Q: What does DFT-r2SCAN give for Sc4AsP2 [Cmcm]?
A: The PDOS(E_F) of scandium 3d orbitals per eV per atom of Sc is 0.71, the PDOS(E_F) of arsenic 4s orbitals per eV per atom of As is 0.003, the PDOS(E_F) of arsenic 4p orbitals per eV per atom of As is 0.043 and the PDOS(E_F) of phosphorus 3p orbitals per eV per atom of P is 0.043.

Task: estimate the r2SCAN+rVV10 result for C12H8F3N3O [P-1].
Answer: carbon 2p occupation number per atom 2.6, C 2p-band center vs. VBM (occupied states) -5.15 eV, hydrogen 1s occupation number per atom 0.7, H 1s-band center vs. VBM (occupied states) -5.99 eV, oxygen 2p occupation number per atom 4.6 and O 2p-band center vs. VBM (occupied states) -3.01 eV

Q: What does DFT-r2SCAN give for MgRu2Al10 [Cmcm]?
A: The ruthenium 4d occupation number per atom is 7.7, the centroid of the occupied Ru 4d PDOS (E_F = 0) is -2.81 eV, the aluminum 3p occupation number per atom is 2.2 and the centroid of the occupied Al 3p PDOS (E_F = 0) is -4.01 eV.

Task: estimate the r2SCAN+rVV10 result for Y2B6O10(OH)4·H2O [C2/c].
Answer: oxygen 2p occupation number per atom 4.9 and O 2p-band center vs. VBM (occupied states) -2.87 eV

Q: What does r2SCAN+rVV10 shifted to the HSE06 gap give for BiGaCl4 [C2/c]?
A: The n(0) is 2.07, the clamped-ion dielectric permittivity ε(∞) is 4.27, the index of refraction at 589 nm is 2.16, the long-wavelength refractive-index anisotropy is 0.120, the birefringence at 589 nm is 0.151 and the constringence is 14.

Q: What does r2SCAN+rVV10 give for C19H11Cl2MnN3 [P-1]?
A: The manganese 3d occupation number per atom is 5.2, the Mn 3d-band center vs. VBM (occupied states) is -1.95 eV, the carbon 2p occupation number per atom is 2.6, the C 2p-band center vs. VBM (occupied states) is -5.81 eV, the nitrogen 2p occupation number per atom is 3.4 and the N 2p-band center vs. VBM (occupied states) is -5.20 eV.

Task: estimate the r2SCAN+rVV10 result for CuInHfTe2Se [Cmcm].
Answer: tellurium 5s occupation number per atom 1.7, Te 5s-band center vs. VBM (occupied states) -11.61 eV, tellurium 5p occupation number per atom 4.4, Te 5p-band center vs. VBM (occupied states) -3.12 eV, selenium 4p occupation number per atom 4.7 and Se 4p-band center vs. VBM (occupied states) -4.05 eV

Task: estimate the DFT-r2SCAN result for Ca2MgPt7P3 [I-4m2].
Answer: ħω_p 2.37 eV, Fermi velocity v_F (rms) 3.67 ×10⁵ m/s, ρλ 35.3 ×10⁻¹⁶ Ω m², ħω_p,min 1.28 eV, maximum plasma frequency 2.75 eV and ρ × λ (best axis) 26.5 ×10⁻¹⁶ Ω m²